DFT results

transition-state theory on rev-vdW-DF2//r2SCAN+rVV10 gives (cyclopentadienyl)tris(dimethylamido)hafnium adsorbed on a full inhibitor layer of isopropanol (bound by iPrOH → C3H7O* + ½ H2; 3.4 per nm²) on clean (111) surface of copper (at a gas pressure of 10 Pa, in a 1.48 nm² simulation cell) (remark: not checked against measurements; with estimated vibrations) a log10 of the equilibrium fractional coverage by the intact molecule, ignoring reactions (250 °C) of -10.5.